First-principles data

Within PBEsol on HSE06 geometries, a substitutional nitrogen impurity at the oxygen site complexed with an aluminum-site vacancy in α-aluminum(III) oxide (charge -1, spin 1/2, about C1 symmetry, nucleus: O with 1 N at 1.42 Å and 2 Al at 1.92 to 2.00 Å, 1.42 Å from the atom with the most spin) is found to have an isotropic part of the ¹⁷O hyperfine tensor of -4.82 MHz, a ¹⁷O anisotropic hfi parameter (A∥ − a)/2 of -19.3 MHz, an electric quadrupole interaction constant eQV_zz/h of O-17 of -11.6 MHz and a Voronoi atomic spin population ρ of 0.101 electrons.
the gas-phase ion-pair formation e⁻ + EtSH → C2H5⁺ + SH⁻ + e⁻ (parent molecule: ethanethiol) was studied in PBE0-D3(BJ)//ωB97X-D3(BJ) (remark: not checked against measurements), where its minimum energy thermochemically required for the reaction at 0 K equals 9.03 eV.
the dissociation of adsorbed HCl into adsorbed Cl and H on Ir(111) with 5.8 preadsorbed CO per nm² (lateral cell area: 1.03 nm²) was studied in RPBE//rev-vdW-DF2 (remark: any barrier to entering the layer is left out), where its apparent activation energy relative to the gas-phase reactant equals 0.44 eV.
the gas-phase reaction HfCp2Cl2 + SiH3OH → Hf(OSiH3)Cp2Cl + HCl (second reactant: a molecular model of a lone silanol, in its smallest model; surface modeled: silica) was studied in transition-state theory with Eckart tunneling on ωB97M-V//ωB97X-D3(BJ) (remark: not checked against measurements), where its log10 of the high-pressure-limit rate constant (cm³ molecule⁻¹ s⁻¹) at 100 °C equals -16.1, its log10 of the high-pressure-limit rate constant (cm³ molecule⁻¹ s⁻¹) at 200 °C equals -15.9, its log10 of the high-pressure-limit rate constant (cm³ molecule⁻¹ s⁻¹) at 300 °C equals -15.8 and its log10 of the high-pressure-limit rate constant (cm³ molecule⁻¹ s⁻¹) at 400 °C equals -15.6.